[PBEsol] orthorhombic ZnCrO2 [Cmmm]: ΔEf = -1.22 eV per atom
[r2SCAN] monoclinic Sc2TaC2 [C2/c]: ΔEf = -0.78 eV per atom
[PBEsol] monoclinic Cs2CdAsH [P2_1/m]: ΔEf = -0.32 eV per atom
[r2SCAN] hexagonal LaCuSe2 [P6_3/mmc]: ΔEf = -1.37 eV per atom
[HSE06] tetragonal Hf2MoCd [P4/mmm] (remark: doubtful: it includes the strain energy of another functional's geometry): ΔEf = -0.13 eV per atom
[MACE-MPA-0 (machine-learned potential)] monoclinic SiGe5 [P2_1/m]: ΔEf = 0.01 eV per atom
[r2SCAN] orthorhombic W2Nb3Ni [Pmmm]: ΔEf = 0.31 eV per atom
[MS2] rhombohedral Zr4C2NO [R-3m] (remark: doubtful: it includes the strain energy of another functional's geometry): ΔEf = -1.68 eV per atom
[rSCAN] FePt6Zn [P4/mmm] (remark: doubtful: it includes the strain energy of another functional's geometry): ΔEf = -0.33 eV per atom
[HSE06] Li3Nb2S11 [C2/c] (remark: doubtful: it includes the strain energy of another functional's geometry): ΔEf = -0.82 eV per atom
[r²SCAN+SOC] tetragonal LaZn2SbAs [P4/nmm]: ΔEf = -0.56 eV per atom
[PBEsol] Hg8Se3Te5 [P3m1]: ΔEf = -0.18 eV per atom
[TM] triclinic C2H7N3S2 [P-1] (remark: doubtful: it includes the strain energy of another functional's geometry): ΔEf = -0.03 eV per atom
[SCAN+rVV10] orthorhombic ZrNiSb [Cmcm]: ΔEf = -0.50 eV per atom
[PBEsol] hexagonal CaRh5 [P6/mmm]: ΔEf = -0.02 eV per atom
[r2SCAN] trigonal lanthanum yttrium oxide [P3m1]: ΔEf = -3.79 eV per atom
[PET-OMat-S (machine-learned potential)] triclinic Li4SiGeS6 [P1]: ΔEf = -0.99 eV per atom
[HSE06] rhombohedral NaScO2 [R-3m]: ΔEf = -2.72 eV per atom
[rev-vdW-DF2] Sb2STe2 [P2/m]: ΔEf = -0.17 eV per atom
[HSE06] orthorhombic RuSb4 [C222_1]: ΔEf = -0.22 eV per atom
[r2SCAN] V2Rh3 [Immm]: ΔEf = -0.39 eV per atom
[r²SCAN+SOC] monoclinic Ru7Sn3 [C2/m] (remark: doubtful: it includes the strain energy of another functional's geometry): ΔEf = 0.19 eV per atom
[WC] rhombohedral Ca2Ir3Sn [R-3m] (remark: doubtful: it includes the strain energy of another functional's geometry): ΔEf = -0.45 eV per atom
[BEEF-vdW] monoclinic Hf2SnSe6 [C2/m]: ΔEf = -0.97 eV per atom